First-principles data

## monoclinic yttrium molybdenum nitride YMoN3 [No. 15], molybdenum-site antimony
the study of a defect (r2SCAN, against HSE06's band edges) results
defect's formation energy in mid-gap, under the growth that favours it: 3.28 eV
defect's formation energy in mid-gap on its cheapest site, under the growth that favours it: 3.28 eV

## cubic Al8SbAs7 [No. 216], antimony-site germanium
the study of a defect (r2SCAN, against HSE06's band edges) results
defect's formation energy in mid-gap, under the growth that favours it: 0.23 eV
defect's formation energy in mid-gap on its cheapest site, under the growth that favours it: 0.23 eV

## AgGaTeSe [I212121], interstitial O
the study of a defect (r2SCAN+rVV10, against HSE06's band edges) results
defect's formation energy in mid-gap, under the growth that favours it: 1.80 eV
interstitial's formation energy in mid-gap, from its element: -1.06 eV

## epsilon-bismuth trioxide, lithium interstitial
the study of a defect (r2SCAN, against HSE06's band edges) results
defect's formation energy in mid-gap, under the growth that favours it: 0.19 eV
interstitial's formation energy in mid-gap, from its element: -1.93 eV

## monoclinic tin selenide Sn5Se4 [No. 14], iron interstitial
the study of a defect (r2SCAN+rVV10, against HSE06's band edges) results
defect's formation energy in mid-gap, under the growth that favours it: 1.02 eV
interstitial's formation energy in mid-gap, from its element: 1.02 eV

## zinc-blende BP [F-43m], Co on B's site
the study of a defect (r2SCAN, against HSE06's band edges) results
defect's formation energy in mid-gap, under the growth that favours it: 2.75 eV

## monoclinic strontium titanium oxide Sr2Ti3O8 [No. 12], titanium-site yttrium
the study of a defect (r2SCAN, against HSE06's band edges, with one trapped carrier's self-interaction removed) results
defect's formation energy in mid-gap, under the growth that favours it: 1.36 eV

## tetragonal Ga4SnSb2Se [No. 121], antimony-site carbon
the study of a defect (r2SCAN+rVV10, against HSE06's band edges) results
defect's formation energy in mid-gap, under the growth that favours it: 1.67 eV

## orthorhombic potassium sodium telluride KNaTe [No. 62], tellurium-site antimony
the study of a defect (r2SCAN+rVV10, against HSE06's band edges) results
defect's formation energy in mid-gap, under the growth that favours it: 0.72 eV

## zinc-blende CdS [F-43m], interstitial C
the study of a defect (r2SCAN, against HSE06's band edges) results
defect's formation energy in mid-gap, under the growth that favours it: 4.65 eV
interstitial's formation energy in mid-gap, from its element: 4.65 eV

## tetragonal HZO [No. 115], cobalt interstitial
the study of a defect (r2SCAN, against HSE06's band edges) results
defect's formation energy in mid-gap, under the growth that favours it: 2.37 eV
interstitial's formation energy in mid-gap, from its element: 2.37 eV

## monoclinic Cu3POSe3 [No. 8], phosphorus-site boron
the study of a defect (r2SCAN, against HSE06's band edges) results
defect's formation energy in mid-gap, under the growth that favours it: 2.84 eV
defect's formation energy in mid-gap on its cheapest site, under the growth that favours it: 2.84 eV

## orthorhombic AgPS [No. 62], oxygen interstitial
the study of a defect (r2SCAN, against HSE06's band edges) results
defect's formation energy in mid-gap, under the growth that favours it: 0.68 eV
interstitial's formation energy in mid-gap, from its element: -2.25 eV

## tetragonal Zn2TeSe [No. 115], tellurium-site bismuth
the study of a defect (r2SCAN+rVV10, against HSE06's band edges, with one trapped carrier's self-interaction removed) results
defect's formation energy in mid-gap, under the growth that favours it: 1.18 eV

## massicot (lead monoxide), lead-site potassium
the study of a defect (r2SCAN+rVV10, against HSE06's band edges, with one trapped carrier's self-interaction removed) results
defect's formation energy in mid-gap, under the growth that favours it: 0.42 eV

## ZrSiO4 [I41/amd], Y on Zr's site
the study of a defect (r2SCAN, against HSE06's band edges, with one trapped carrier's self-interaction removed) results
defect's formation energy in mid-gap, under the growth that favours it: -0.30 eV

## monoclinic Bi4SeS5 [No. 12], bromine interstitial
the study of a defect (r2SCAN+rVV10, against HSE06's band edges) results
defect's formation energy in mid-gap, under the growth that favours it: 0.40 eV
interstitial's formation energy in mid-gap, from its element: -0.68 eV

## cubic magnesium cadmium sulfide MgCd3S4 [No. 215], magnesium-site thallium
the study of a defect (r2SCAN+rVV10, against HSE06's band edges, with one trapped carrier's self-interaction removed) results
defect's formation energy in mid-gap, under the growth that favours it: 0.10 eV

## MgHg2CdTe4 [I-42m], interstitial Cu
the study of a defect (r2SCAN+rVV10, against HSE06's band edges) results
defect's formation energy in mid-gap, under the growth that favours it: 0.67 eV
interstitial's formation energy in mid-gap, from its element: 0.67 eV

## skutterudite cobalt triarsenide [No. 204], hydrogen interstitial
the study of a defect (r2SCAN, against HSE06's band edges) results
defect's formation energy in mid-gap, under the growth that favours it: 1.26 eV

## orthorhombic Bi4O4Se3 [No. 38], bismuth-site tantalum
the study of a defect (r2SCAN, against HSE06's band edges) results
defect's formation energy in mid-gap, under the growth that favours it: 3.28 eV

## triclinic calcium bismuth oxide Ca2Bi2O5 [No. 2], bismuth-site zinc
the study of a defect (r2SCAN, against HSE06's band edges) results
defect's formation energy in mid-gap, under the growth that favours it: 0.86 eV

## α-germanium(IV) nitride, germanium-site chromium
the study of a defect (r2SCAN, against HSE06's band edges) results
defect's formation energy in mid-gap, under the growth that favours it: 1.18 eV

## scheelite-type scandium vanadate [No. 88], scandium-site strontium
the study of a defect (r2SCAN, against HSE06's band edges) results
defect's formation energy in mid-gap, under the growth that favours it: 1.58 eV